cubic FeAl (Pm-3m, #221) (fully relaxed (112)[-1-11] shear deformation) was studied in r2SCAN (remark: a lower, probably false magnetic state was set aside; run without spin, though a magnetic state lies lower at the highest stress; past the first instability in r2SCAN), where its shortest interatomic distance d(Fe–Fe) at the highest stress for pairs that were neighbours before straining equals 2.67 angstrom, its maximum Fe-Fe distance at maximum stress among pairs that are neighbors at zero strain equals 3.29 angstrom, its shortest interatomic distance d(Al–Al) at the highest stress for pairs that were neighbours before straining equals 2.67 angstrom, its maximum Al-Al distance at maximum stress among pairs that are neighbors at zero strain equals 3.29 angstrom, its smallest iron–aluminum separation at maximum stress between atoms that were neighbours at zero strain equals 2.44 angstrom and its longest Fe-Al distance at maximum stress among pairs that are neighbours in the undeformed lattice equals 2.56 angstrom.